{"formula": "YNiSb1−xBix (x = 0.743)", "sg": "No. 216", "case": "disordered solid solution", "xc": "HSE06 hybrid DFT", "theoretical electronic band gap E_g with SOC included [eV]": 0.27, "theoretical bowing parameter b of the energy gap [eV]": 0.01}